Simulation summary

According to r²SCAN+rVV10, a 2D sheet of YLaGeI$_{2}$ [R3m, rhombohedral] (number of layers: 2) has a computed band gap of 0.28 eV. According to HSE06@PBE, ordered GaSe$_{0.5}$S$_{0.5}$ [P6$_{3}$mc, hexagonal] has a computed band gap of 2.05 eV. According to PBE+D3(BJ), a sheet of Bi4InSbTe9 [Cm] (2 layers) has a computed band gap of 0.35 eV. According to HSE06+D3(BJ), Sb$_{3}$Al$_{3}$P$_{2}$As$_{4}$ [Cm, monoclinic] has a computed band gap of 0.41 eV. At the GGA-PBEsol level, the (10-10) surface of Li5Mg [P-62m] (9.1 Å film) shows a computed band gap of 0.00 eV. At the HSE06@PBE level, the (11$\bar{2}$0) surface plane of ordered ZnS$_{0.5}$Se$_{0.5}$ [R3m, rhombohedral] (3.9 Å thick) shows a computed band gap of 3.65 eV. At the GGA-PBEsol level, the (11-20) surface of Mg4S3Te [P3m1] (4.2 Å film) shows a computed band gap of 2.59 eV. At the vdW-DF-C09 level, the (100) surface plane of AlGa$_{2}$As$_{2}$Sb [Pmn2$_{1}$, orthorhombic] (4.1 Å thick) shows a computed band gap of 1.55 eV.